Calculated properties

gas-phase dissociation Pt(OH)(Me-amd)⁻ (rearranged) → Pt(OH) + Me-amd⁻, Me-amd: N,N'-dimethylacetamidinato by ωB97M-V//ωB97X-D3(BJ) (remark: not checked against measurements) => E_diss at 0 K 3.83 eV
GaSb:O (F-43m, N_O = 2.7×10²⁰ cm⁻³, 1.56% of Sb sites), periodic neutral doping, host r2SCAN-rVV10 lattice, site symmetry 3m, without spin-orbit coupling by TASK on r²SCAN geometries (remark: not checked against measurements; another form is close in energy, and other methods may prefer it; the conduction band edge is ill-defined) => shift of the fourth-lowest sublevel of the split conduction band minimum upon doping 0.380 eV, spectral weight of the fourth-lowest split conduction-band-edge level 8 %
F-doped coincidence interface between Ru(0001) and Ti(0001), solute coverage 1 atom per 1.01 nm², 16:13 coincidence cell, 13.9° rotation, Ti strained 2.2% and 2.2% by PBEsol (remark: the same calculation in r2SCAN missed its lab check; an idealized interface, with no sites tried inside the Ti; a lower structure may exist; a lower, rearranged form isn't counted; the conductor would break within itself first) => Rice-Wang strengthening energy per solute atom (positive = strengthening, negative = embrittling), solute remaining on the Ru surface 0.32 eV
Mn_1 on Fe(100) by RPBE (remark: functionals disagree on its spin) => place-exchange energy with a surface atom -0.340 eV
thermal ALD of IrAl on Al/Ir-terminated IrAl(110) from Ir(acac)(CO)2, then Al(N(CH3)2)3, then H2, doses: 10 Pa for 2 s then 100 Pa for 10 s then 100 Pa for 10 s, with 5 s purges, acac: acetylacetonate by a mean-field microkinetic model on rev-vdW-DF2 (worse than guessing on published processes) (remark: this model missed its lab check; growth from the precursor alone may be false; the model has no sink for the precursor's carbon, so any that stays limits growth; no growth of IrAl, with solid Al2O3 favoured; that may be false, as this functional puts deposition too far uphill; not yet steady) => net Al deposition per ALD cycle at 100 °C 0.029 atoms/nm², net Ir deposition per ALD cycle at 100 °C 0.029 atoms/nm²
monoclinic O₂Zr (P2₁/c, monoclinic), Si_Zr-Ge_Zr associate, net charge 0 e by r²SCAN => atoms-in-molecules (AIM) charge of one oxygen atom 1.4 Å from the defect's center -1.51 e, atoms-in-molecules (AIM) charge of one oxygen atom 1.9 Å from the defect's center -1.30 e, atoms-in-molecules (AIM) charge of one oxygen atom 2.0 Å from the defect's center -1.48 e, atoms-in-molecules (AIM) charge of one oxygen atom 2.3 Å from the defect's center -1.30 e, atoms-in-molecules (AIM) charge of one oxygen atom 2.6 Å from the defect's center -1.32 e, Bader charge of one O atom 2.9 Å from the defect center (lower value of the 2 types at that distance) -1.51 e
aqueous oxidation of the Ge-Ge bond of GeH-Ge at a corner of a ten-atom cage cut from germanium and capped with H, as on a (111) face (a cluster model of germanium) by H2O2, 3 additional explicit water molecules, 1 M etchant, single-step oxidation by r²SCAN-D4/SMD//B3LYP-D4 (remark: this method missed its lab check; B3LYP-D4 and ωB97M-V disagree, so the saddle may be misplaced; ωB97M-V's barriers for Ge and SiGe are far above those from measured etch rates) => ΔG‡ at 25 °C (maximum rise in G from the reactants or any prior minimum) 107.7 kJ/mol, log10 of the per-bond transition state theory rate in s⁻¹ at 25 °C in 1 M etchant -6.1
AuSn (P6₃/mmc, hexagonal), NiAs-type crystal, [0001] tensile test, cell otherwise free to relax by r²SCAN => elastic modulus E in the small-strain limit 112 GPa
polar orthorhombic (Pca21) HfO2 with Al on 6.25% of the cation sites and V on 6.25% of the cation sites, stress-free, one quasi-random Hf28Al2V2O64 cell, uniform polarization reversal with oxygen crossing the cation planes, through Pbcm by PBEsol (remark: the same calculation in r2SCAN+rVV10 missed its lab check; real films switch at far lower fields) => intrinsic switching field from the maximum slope of the energy path, forward 12.5 MV/cm, E_c (intrinsic, max. path slope, backward) 13.8 MV/cm
hydroxylated anatase TiO₂(001) with 4.7 terminal OH/nm², reaction O-Ti(NMe2)3* + O3 → O-Ti(NMe2)2(NMeCH2-OOOH)* (oxidant's insertion; following O-H* + Ti(NMe2)4 → O-Ti(NMe2)3* + HNMe2; the grafted Ti is bonded to one O of the surface), 1.28 nm² supercell by r²SCAN+rVV10 (remark: not checked against measurements; an electron probably moves on adsorption; the starting surface has a lower form; the surface has already gained unpaired spins) => E_ads of the unreacted molecule (negative = bound) -1.34 eV
amorphous Ga-Zn oxide (Ga:Zn = 1:2), O atom (bonded to 1 Ga and 2 Zn; 3.57 Å from the defect) at an O vacancy (charge +2; the missing O was bonded to 1 Ga and 2 Zn; nearest metals Ga at 1.9 Å, Zn at 2.6 Å, Zn at 3.0 Å, Ga at 3.0 Å and Zn at 3.6 Å) by r²SCAN (remark: not checked against measurements; a learned potential made the glass; without the cell's charged background, about 0.2 eV higher per unit of positive charge; with the core hole its sign may differ) => initial-state O 1s core-level shift (CLS) from the mean O binding energy in the defect-free film -0.58 eV, initial-state chemical shift of the O 1s XPS binding energy from the same atom's defect-free value -0.46 eV
bare (111) face of Cu₂O, surface Cu atom (bonded to O; 0.9 Å below the adsorbate-free surface's top heavy atom; one of 4 alike) beside reacted GaMe3 (split into C2H6Ga (on O) and CH3O (with O from the slab, with no bond to the surface)), coverage 0.81 × 10¹⁴ cm⁻² by PBEsol ΔSCF on r²SCAN+rVV10 geometries (remark: its lab check passed, but had no case like this; another termination may be more stable; the surface is metastable, as it has a lower form; includes a rearrangement of the slab; other products may be lower; less sure for a transition metal in a compound) => Cu 2p3/2 relative binding energy (substrate line set to zero) 0.03 eV
BN (F4̄3m, cubic), V_B-C_N associate, charge 0, spin 1, about C3v symmetry, nucleus: N with 3 B at 1.53 Å, with the most spin, mean of 3 alike by DD-PBE0 on HSE06 geometries => ¹⁴N isotropic hyperfine coupling constant 24.6 MHz, ¹⁴N anisotropic hyperfine constant b (A∥ = a + 2b) 15.0 MHz, ¹⁴N quadrupole coupling constant e²qQ/h 2.18 MHz, net spin within the atom's Voronoi cell 0.560 electrons
gas-phase dissociative electron attachment e⁻ + Se(NH2)(NEt2) → Se(NEt2)⁻ + NH2 by r²SCAN-D4//ωB97X-D3(BJ) (remark: not checked against measurements) => thermodynamic energy threshold E_thr at 0 K 0.58 eV
reaction Ir(C2H4)(acac)* → Ir(acac)* + C2H4* on Ir(100), acac: acetylacetonate by harmonic transition-state theory on r²SCAN+rVV10//rev-vdW-DF2 (remark: the same calculation in rev-vdW-DF2 missed its lab check on barriers) => log₁₀ of the forward rate constant k_f (s⁻¹) at 200 °C -0.6, log₁₀ of the forward rate constant k_f (s⁻¹) at 300 °C 1.7, log₁₀ of the forward rate constant k_f (s⁻¹) at 400 °C 3.4, common logarithm of the rate constant of the back reaction in s⁻¹ per site, at 300 °C and unit coverages 1.9
MgZn7Se8 (F-43m), Cu on Zn's site, an ordered alloy, on the 4b site with 4 Se neighbours at a mean 2.47 Å by HSE06 (remark: this method missed its lab check on levels) => no-phonon line energy for electron trapping by the defect in charge state 0 1.70 eV, relaxation energy for electron capture in charge state 0 0.20 eV, average phonon energy ⟨ħω⟩ for electron trapping at a defect of charge 0 24 meV, lower bound on the electron–phonon coupling strength (Huang–Rhys S) for electron capture at defect charge 0 8.2, classical ΔE_b for nonradiative electron capture at charge 0 2.87 eV, peak emission energy E_em for electron capture at charge 0 (if radiative) 1.50 eV
gaseous NbCl5(thf), name: pentachloro(tetrahydrofuran)niobium by PBE0-D3(BJ)//ωB97X-D3(BJ) (remark: not checked against measurements) => ionization energy without geometry relaxation 9.93 eV, adiabatic ionization energy (AIE) 9.24 eV, EA_vert 2.43 eV, adiabatic electron affinity (AEA) 2.79 eV, E(neutral) − E(anion) at the anion's equilibrium geometry 3.00 eV
H abstraction from adsorbed BH₂OC(CH₃)(CHC(CH₃)(O)), giving BHOC(CH₃)(CHC(CH₃)(O))* + H*, on Rh(100) by harmonic transition-state theory on optB88-vdW//rev-vdW-DF2 (remark: the same calculation in rev-vdW-DF2 missed its lab check on barriers; a bond is so stretched that an adsorbate may be little more than its pieces) => common logarithm of the rate constant of the back reaction in s⁻¹ per site, at 300 °C and unit coverages 7.4
alpha-quartz O₂Si, As_Si-Al_Si associate, overall spin moment 1 μB when the defect charge is +1, 0 μB when it is 0 by r²SCAN (remark: from an extrapolated curve; such values missed their lab check) => Franck–Condon relaxation energy in charge state +1 after a vertical transition from charge state 0 0.54 eV, Huang–Rhys factor on the q = +1 potential energy surface, starting from the q = 0 structure 9.1
SiH adsorbed on Si-terminated Mo₃Si(110) precovered with 8.9 C per nm², supercell area of 1.35 nm² by rev-vdW-DF2 (remark: this method missed its lab check on clean surfaces; the surface itself rearranges; the layer rearranges into a higher form than its reference, and a lower one may exist; an adsorbed state may be short-lived; may include a further rebuilding of the surface) => adsorption energy penalty vs. the clean surface (positive = weaker binding) 0.69 eV
gaseous TaCl4(hfac), name: tetrachloro(hexafluoroacetylacetonato)tantalum by ωB97X-D3(BJ) => ZPE 2.004 eV
aqueous cleavage of the Si-O bond of Si(OSiH3)2(O⁻)-OSiH3 (a cluster model of SiO2 in an alkali) by HF, explicit solvation by 3 further H2O, 1 mol dm⁻³ etchant, by an associative mechanism by ωB97M-V/C-PCM//B3LYP-D4 (remark: this method missed its lab check; the change with temperature is unreliable) => log10 of the per-bond transition state theory rate in s⁻¹ at 80 °C in 1 M etchant 6.2
single In adatom at a square-microfacet (A-type) step on the Zn(0001) surface by r²SCAN+rVV10 (remark: this method missed its lab check on barriers) => diffusion barrier for hopping along the lower step edge 0.075 eV, downhill hopping barrier across the step, from the upper edge 0.138 eV, E_ex for descent of the step (from the upper edge) 0.176 eV
splitting of the silicon model compound Si(OH)₃-SiH₂F at the Si-Si bond by the F⁻ anion in water, explicit solvation by 3 further H2O, 1 mol dm⁻³ etchant, by an associative mechanism by DLPNO-CCSD(T)/CBS//B3LYP-D4 plus ωB97M-V/SMD solvation (remark: this method missed its lab check; the change with temperature is unreliable) => log10 of the per-bond transition state theory rate in s⁻¹ at 80 °C in 1 M etchant 3.6